DFT results

Q: What does HSE06 on r2SCAN geometries give for an In atom (bonded to 6 O at 2.12 to 2.52 Å) in amorphous InGaZnO4 (defect-free, quenched sample 6) (remark: such values missed their lab check, which had only other elements; a learned potential made the glass)?
A: The ¹¹⁵In quadrupole coupling C_Q (eQV_zz/h) is -193 MHz.